{"compound": "Co2SeS3", "space_group": "P-3m1", "method": "r2SCAN+rVV10", "shortest Co–S bond length [Å]": 2.23, "shortest Co–Se bond length [Å]": 2.35}
{"compound": "Ag5O6Pb2", "space_group": "P-31m", "method": "r2SCAN", "shortest Ag–O bond length [Å]": 2.12, "shortest Pb–O bond length [Å]": 2.24}
{"compound": "Tl3SbBr6", "space_group": "P42/m", "method": "r2SCAN+rVV10", "shortest Sb–Br bond length [Å]": 2.79, "shortest Tl–Br bond length [Å]": 3.26}
{"compound": "AgAu9In2", "space_group": "P4/mmm", "method": "r2SCAN", "shortest Ag–Au bond length [Å]": 2.92, "nearest-neighbour spacing d(Au–Au) [Å]": 2.92, "shortest Au–In bond length [Å]": 2.93}
{"compound": "Au4Yb", "space_group": "I4/m", "method": "r2SCAN", "nearest-neighbour spacing d(Au–Au) [Å]": 2.93, "shortest Yb–Au bond length [Å]": 3.00}
{"compound": "MnO5Si2", "space_group": "C2/c", "method": "r2SCAN+U", "shortest Si–O bond length [Å]": 1.62, "shortest Mn–O bond length [Å]": 2.08}
{"compound": "HfSiO4", "space_group": "I41/amd", "method": "r2SCAN", "shortest Si–O bond length [Å]": 1.62, "shortest Hf–O bond length [Å]": 2.12}
{"compound": "La11O26V4", "space_group": "P-1", "method": "r2SCAN+U", "shortest V–O bond length [Å]": 1.69, "shortest La–O bond length [Å]": 2.29}
{"compound": "S8O", "space_group": "Pca21", "method": "r2SCAN+rVV10", "shortest S–O bond length [Å]": 1.48, "nearest-neighbour spacing d(S–S) [Å]": 2.00}
{"compound": "AuBrSe2", "space_group": "Cm", "method": "r2SCAN+rVV10", "shortest Au–Se bond length [Å]": 2.51, "nearest-neighbour spacing d(Se–Se) [Å]": 2.52, "shortest Se–Br bond length [Å]": 2.79}
{"compound": "ordered Hf0.5Ti0.5CuSn2", "space_group": "P4mm", "method": "r2SCAN", "shortest Cu–Sn bond length [Å]": 2.61, "nearest-neighbour spacing d(Sn–Sn) [Å]": 2.91, "shortest Ti–Sn bond length [Å]": 2.98, "shortest Hf–Sn bond length [Å]": 2.99}
{"compound": "Ge2As2Te5", "space_group": "P-3m1", "method": "r2SCAN+rVV10", "shortest As–Te bond length [Å]": 2.83, "shortest Ge–Te bond length [Å]": 2.93}